formula, symmetry, case, functional, remark, result
β-Ga2O3, C2/m, C on O's site next to Cl on O's site, r²SCAN, -, lowest energy found relative to the nearest-neighbour configuration for defects 4.01 Å apart in charge state -1 0.59 eV; lowest energy found relative to the nearest-neighbour configuration for defects 4.41 Å apart in charge state -1 0.76 eV
BaAl4O7, Pmn21, Ba vacancy, HSE, -, (2-/-) thermodynamic transition level above the valence band edge 1.25 eV; (2-/-) thermodynamic transition level below the conduction band edge 4.81 eV
ilmenite-type MgSnO3, R-3, Li on Mg's site, DD-RSH-CAM, -, (0/+) thermodynamic transition level above the valence band edge 1.95 eV; (0/+) thermodynamic transition level below the conduction band edge 4.08 eV; (-/0) thermodynamic transition level above the valence band edge 2.29 eV; (-/0) thermodynamic transition level below the conduction band edge 3.74 eV
rhombohedral ZnPdF6, "R-3, no. 148", Pd-on-Zn antisite defect, r²SCAN with HSE06 band edges, further charges may be stable, (+/2+) thermodynamic transition level above the valence band edge 1.00 eV; (+/2+) thermodynamic transition level below the conduction band edge 2.87 eV; (0/+) thermodynamic transition level above the valence band edge 1.85 eV; (0/+) thermodynamic transition level below the conduction band edge 2.02 eV